DFT results

- Y3Sc7Ni4 in C2/m: DFT-r2SCAN mean Bader basin volume V_Bader of Y 18.9 Å³, mean Bader basin volume V_Bader of Sc 17.1 Å³, mean Bader basin volume V_Bader of Ni 31.3 Å³
- Ti2VP3O12 in No. 167: r²SCAN+U n(O 2p) per atom summed over filled states 5.0, mean energy of the filled oxygen 2p states measured from the valence band edge -5.73 eV
- InTeSe in No. 14: r²SCAN+rVV10 shifted to the HSE06 gap 589 nm refractive index along an indicatrix axis inclined at 24° to a 3.61, refractive index along the b axis at 589 nm 5.77, 589 nm refractive index for polarization 42° off the c-axis 4.47
- MgLaGe in No. 129: DFT-r2SCAN enthalpy of formation -0.71 eV/atom
- MoTiGd2O8 in No. 82: DFT-r2SCAN E above hull 0.0 meV/atom, atomisation energy per atom 6.63 eV/atom, ρ 6.47 g/cm3
- TmNdLi2Se4 in No. 10: DFT-r2SCAN (remark: 4f levels left out) E above hull 9 meV/atom, ρ 5.63 g/cm3
- Cu2KFr2Cl6 in No. 12: r²SCAN+rVV10 plasma energy 0.63 eV, vF,rms 0.78 ×10⁵ m/s, ρ·λ 105 ×10⁻¹⁶ Ω m², smallest principal plasma frequency 0.11 eV, max. plasma freq. 1.05 eV, product of bulk resistivity and mean free path (ρ0λ) along the optimal axis 38.7 ×10⁻¹⁶ Ω m²
- DyP5 in No. 11: DFT-r2SCAN valence-band hole effective mass at an angle of 12° to a 0.52 m₀, hole effective mass along [010] 0.68 m₀, effective mass of holes at 12° to the ab-plane normal 1.6 m₀
- LiMnO(AsO4) in P-1: r²SCAN+U critical temperature for antiferromagnetic order 31 K, magnetic transition temperature from mean-field theory (MFT) 100 K, Weiss temperature θW -64 K
- Tl5IF8 in I-4: DFT-r2SCAN mean atomic volume 21.4 Å³/atom
- GaPtV in No. 65: DFT-r2SCAN imaginary part of the interband dielectric function at 0.5 eV 41, imaginary part of the interband dielectric function at 0.75 eV 23, imaginary part of the interband dielectric function at 1 eV 23, imaginary part of the interband dielectric function at 1.25 eV 26, imaginary part of the interband dielectric function at 1.5 eV 23, imaginary part of the interband dielectric function at 2 eV 20
- C11H9AgClN3S in No. 2: r²SCAN+rVV10 n(H 1s) per atom summed over filled states 0.7, mean energy of the filled hydrogen 1s states measured from the valence band edge -6.26 eV, n(S 3p) per atom summed over filled states 3.8, mean energy of the filled sulfur 3p states measured from the valence band edge -3.92 eV, n(Cl 3p) per atom summed over filled states 5.7, mean energy of the filled chlorine 3p states measured from the valence band edge -1.96 eV
- CrTbO4 in No. 98: r²SCAN+U mh* (ab plane) 11 m₀, mh* (∥ c) 3.1 m₀
- Ti2Ba2O5 in No. 47: r²SCAN+U average partial charge on barium by Bader partitioning 1.50 e, average partial charge on titanium by Bader partitioning 1.89 e, average partial charge on oxygen by Bader partitioning -1.36 e
- Np4Ru7Ge6 in Im-3m: DFT-r2SCAN density of states at the Fermi level 0.50 per eV per atom
- Y6C3OS2 in No. 12: DFT-r2SCAN N_4d(EF) of Y in states/(eV·Y atom) 0.011, N_2p(EF) of C in states/(eV·C atom) 0.028, N_2p(EF) of O in states/(eV·O atom) 0.007, N_3p(EF) of S in states/(eV·S atom) 0.004
- UPtRbS3 in No. 63: DFT-r2SCAN net spin moment 0.23 μB per atom
- In2CdLiCl5 in No. 36: r²SCAN+rVV10 enthalpy of formation -1.37 eV/atom
- CuPbRb2F6 in No. 87: r²SCAN shifted to the HSE06 gap ordinary index no at 589 nm (E ⊥ c) 1.63, refractive index for 589 nm light polarised parallel to the c-axis 1.57
- BiFeO5As in No. 2: r²SCAN+U elastic constant C24 9.7 GPa, elastic constant C25 5.6 GPa, elastic constant C26 -27.9 GPa, elastic constant C34 1.3 GPa, elastic constant C35 16.0 GPa, elastic constant C36 12.6 GPa
- Bi8Se7 in No. 164: r²SCAN+rVV10 compression modulus 36 GPa
- AgC3N2H6S in No. 2: r²SCAN+rVV10 conduction-band effective mass 19° off the bc-plane normal 0.67 m₀, electron effective mass along a direction 7° from [001] 1.2 m₀, effective mass of electrons (22° from the normal to the a–c plane) 3.7 m₀
- Zr2Ni2Ga in Immm: DFT-r2SCAN mean Bader basin volume V_Bader of Zr 15.0 Å³, mean Bader basin volume V_Bader of Ni 16.4 Å³, mean Bader basin volume V_Bader of Ga 17.0 Å³
- BaCr2Nb2O11 in C2: DFT-HSE06 max abs(m) in Cr atomic spheres 0.74 μB
- AlNi5Sc2B2 in No. 127: DFT-r2SCAN R at λ = 450 nm 39 %, R at λ = 550 nm 42 %, R at λ = 633 nm 48 %, R at λ = 650 nm 49 %
- NaHSO4 in No. 14: r²SCAN+SOC r²SCAN energy gap with spin-orbit interaction 6.46 eV
- Mg2Ni3Al in R-3m: DFT-r2SCAN modulus of elasticity in shear 72.9 GPa, Young's modulus (Y) 182 GPa, Poisson ratio (ν) 0.25, ρ 5.14 g/cm3, bulk modulus B 123 GPa, universal elastic anisotropy (AU) 0.22
- C5H9N2NaO6 in P-1: r²SCAN+rVV10 electron effective mass m* 7.40 m₀
- SnK2SbH in No. 11: r²SCAN+rVV10 electric field gradient (EFG) Vzz at tin nuclei -16.3 ×10²¹ V/m², electric field gradient asymmetry η at the tin nucleus 0.09, electric field gradient (EFG) Vzz at antimony nuclei -33.4 ×10²¹ V/m², electric field gradient asymmetry η at the antimony nucleus 0.40, magnitude of the Sb quadrupole coupling constant 439 MHz, max. NQR freq. (Sb) 128 MHz
- Ti5Sn3N in P63/mcm: DFT-r2SCAN mean imaginary part of the interband dielectric function from 800 to 2500 nm 30
- CrAgO2F2 in No. 11: r²SCAN+U net spin moment 0.00 μB per atom
- CuVTi2 in No. 123: DFT-r2SCAN imaginary part of the interband dielectric function at 0.5 eV 77, imaginary part of the interband dielectric function at 0.75 eV 48, imaginary part of the interband dielectric function at 1 eV 28, imaginary part of the interband dielectric function at 1.25 eV 21, imaginary part of the interband dielectric function at 1.5 eV 22, imaginary part of the interband dielectric function at 2 eV 20